Calculated properties

When C2H5 on the cymene-covered Ru(0001) surface (0.6 cymene nm⁻²) (1.59 nm² cell, cymene: p-cymene) is calculated with optB88-vdW//rev-vdW-DF2 (remark: the same calculation in rev-vdW-DF2 missed its lab check on clean surfaces; the clean surface's cell may differ in width), the shift in adsorption energy vs. the clean surface (positive if weaker) is 0.06 eV.
When the reaction Si-CH3 + HBr → Si-Br + CH4 of one molecule with one Si-CH3 bond in low-k organosilicate glass (SiCOH) with a 1:1 CH3:Si ratio (Si22C22O33H66 supercell) (attack on Si bonded to 3 O and 1 C, cleaving one 1.84 Å bond to C that carries 3 H and 1 Si, at 111°, 111° and 112° to that bond, site chosen for low TS energy) is calculated with transition-state theory on r2SCAN+rVV10 (remark: not checked against measurements; the glass is a bond-switching model; may be several orders of magnitude too high; no tunnelling or back reaction), the log10 of the first-order rate constant in s⁻¹ at 25 °C for a molecule adjacent to the bond is -13.5 and the log10(r/s⁻¹) for the per-bond rate r at 25 °C and an equilibrium gas pressure of 1 bar is -13.7.
We ran r2SCAN+rVV10 on a single Zn adatom at a close-packed step of V(110) (remark: this method missed its lab check on metal adatoms) and found that its E_ads at the step foot (vs. free atom, negative = bound) is -2.083 eV.
When the H_i–Mg_Al complex in wurtzite aluminum nitride (charge -1, spin 1/2, about Cs symmetry, nucleus: H with 3 Al at 1.97 to 2.06 Å and 3 N at 2.07 to 2.14 Å, part of the defect and with the most spin) is calculated with DD-PBE0 on HSE06 geometries (remark: this charge is never the stable one), the ¹H isotropic hyperfine coupling constant is 1110 MHz, the ¹H dipolar hyperfine coupling T (A∥ = a_iso + 2T) is 1.40 MHz and the spin density integrated over the atom's Voronoi cell is 0.527 electrons.
We ran optB88-vdW on rev-vdW-DF2 geometries on an ordered monolayer of the amine C4H11N (R-NH2 → RNH2*, R = butyl) on clean β-Mo2N-structure W2N(001), tetragonal phase (grafting density 5.46 molecules/nm², 1 per simulation cell) (remark: not checked against measurements; noisy by about 0.05 eV) and found that its substrate workfunction (WF) before SAM deposition is 4.23 eV.
When the Ge_i defect in diniobium nitride (Nb2N) (P-31m, no. 162) is calculated with RPBE on r2SCAN geometries (remark: not checked against measurements; a lower, disordered structure isn't counted; it pushes an atom of N off its site), the heat of solution of Ge from bulk germanium is 4.15 eV.
We ran B3LYP-D4/C-PCM with 12 explicit outer waters on [FeBr(H2O)5]⁺ in aqueous solution (octahedral geometry, quintet state) and found that its average first-shell Fe–Br distance is 2.744 Å, its average Fe–OH₂ bond length is 2.168 Å, its H-bond count with outer waters (solute as donor) is 9 and its number of solute–outer water hydrogen bonds with the solute as acceptor is 7.
We ran rev-vdW-DF2 on r2SCAN+rVV10 geometries on the reaction B-C + CH3OH → B-OCH3 + H-C of one molecule with one B-C bond in H-containing amorphous SiBCN (8 at.% H, simulated as Si28B24N54C8H10) (one site chosen for a low TS energy: bond length 1.53 Å, B under attack bound to 2 N and 1 C, departing C bound to 2 B and 2 Si at 86°, 113° and 129° from the bond) (remark: not checked against measurements; the glass is a bond-switching model; this glass's gap and easiest reactions may be those of defects) and found that its ΔE(free molecule + empty glass → pre-reaction complex) is -0.40 eV.
When the reaction Al(N(CH3)2)3* + CuCl* → Al(N(CH3)2)3Cl* + Cu* on Al/Cu-terminated η2-CuAl(001) (axes b < c < a) is calculated with harmonic transition-state theory on rev-vdW-DF2 (remark: this method missed its lab check on barriers), the log10 of the forward reaction rate per site in s⁻¹ at unit coverages and 200 °C is 0.7, the log10 of the forward reaction rate per site in s⁻¹ at unit coverages and 300 °C is 2.7, the log10 of the forward reaction rate per site in s⁻¹ at unit coverages and 400 °C is 4.0 and the log10 of the reverse rate coefficient in s⁻¹ per surface site at 300 °C, for unit coverages of the reacting species is 5.2.
When Si on Ga's site with added H near the interface of Al2O3 on GaN(0001) (6.1 Å deep in GaN, interface 1, Ga-face (0001) GaN/Al2O3) is calculated with HISS (remark: one site in one model; the passivant doesn't stay bonded at the defect; the same calculation in HSE06 missed its lab check), the thermodynamic charge transition level ε(+2/0) referenced to the GaN valence band maximum is 2.86 eV.
When the Na_Zr defect in zirconia (ZrO2) (Pca2_1, no. 29) is calculated with r2SCAN with HSE06 band edges (remark: the host's gap may be too narrow; the carriers probably lie mostly on the host's atoms), the (+/−) defect level above the top of the valence band is 1.09 eV and the (+/−) defect level below the bottom of the conduction band is 4.41 eV.
We ran LAK on r2SCAN geometries on a Ga atom (bonded to 4 O; 3.57 Å from the defect) at interstitial H (charge -1; as H on metal; nearest metals Ga at 1.5 Å, Zn at 2.8 Å, Zn at 2.9 Å, Ga at 3.1 Å and Ga at 3.2 Å) in a-GaZnO (Ga:Zn = 1:1) (remark: such values missed their lab check; a learned potential made the glass; usually not the lowest form at this charge) and found that its ⁷¹Ga quadrupolar coupling constant C_Q is 28.1 MHz.
When an H atom (of a hydroxyl; nearest O at 0.969 and 2.51 Å; its O has Zn at 2.07 Å (which has 5 O), In at 2.25 Å (6 O), In at 2.31 Å (6 O)) at interstitial H (charge -1; as a hydroxyl; nearest metals Zn at 2.4 Å, In at 2.5 Å, Zn at 2.7 Å, In at 2.8 Å and In at 3.0 Å) in amorphous indium gallium zinc oxide with an atomic ratio of In:Ga:Zn = 4:1:1 is calculated with HSE06 on r2SCAN geometries (remark: such values missed their lab check, which had only other elements; a learned potential made the glass; it may ionize in a larger cell; metals trap two of the electrons, and in HSE06 such forms are almost never as stable as charge +1), the ²H NMR quadrupolar coupling parameter C_Q is 0.288 MHz and the EFG asymmetry parameter η is 0.02.
We ran r2SCAN ΔSCF on r2SCAN+rVV10 geometries on an O atom (in HORu; bonded to H and Ru; accepting an H bond from O) of the adsorbed product of the step O-Ru(EtCp)* + H2O + H2O → O-Ru(OH)* + EtCpH + H2O (earlier: Ru(EtCp)(dmpd) binds at O-H and loses dmpd as Hdmpd; dmpd = 2,4-dimethylpentadienyl) on α-cristobalite SiO2(101) with 4.9 single silanols per nm² (coverage 0.61 per nm²) (remark: its lab check passed, but had no case like this; the product may have lower forms) and found that its O 1s binding energy (referenced to the vacuum level of the adsorbate-free surface, calibrated to one measured line) is 537.77 eV, its O 1s binding energy shift relative to the substrate peak is -0.20 eV, its O 1s XPS shift due to initial-state effects, measured from the substrate's own peak is 0.16 eV and its final-state relaxation term in BE(O 1s) − BE(substrate O 1s) is -0.36 eV.
When a regular Si–O bond near the SiO2/4H-SiC interface on the polar faces, model 3 (0.2 Å into the amorphous SiO2 from interface 1, the Si face, (0001), of 4H-SiC against SiO2, total charge 0, reaction: Si-O + HF → Si-F + H-O) is calculated with r2SCAN+rVV10 + transition-state theory with a kT/h prefactor (remark: one path at one site in one model; not checked against measurements), the log10(kf/s⁻¹) with zero-point energy correction at 125 °C is 3.4, the log10(kf/s⁻¹) with zero-point energy correction at 400 °C is 7.5, the log10 of the ZPE-corrected reverse rate constant in s⁻¹ at 125 °C is -6.8 and the log10 of the ZPE-corrected reverse rate constant in s⁻¹ at 400 °C is 1.5.
We ran rev-vdW-DF2 on Sc(Me-amd)Cp2 adsorbed on Al/Sc-terminated Al3Sc(111) precovered with 6.9 H per nm² (2.03 nm² cell, Me-amd: N,N'-dimethylacetamidinate) (remark: the search may have missed a lower arrangement of the layer) and found that its net Bader charge of the adsorbate is -0.07 e, its work function shift upon adsorption is -0.35 eV and its harmonic ν_max of the adsorbate is 3151 cm⁻¹.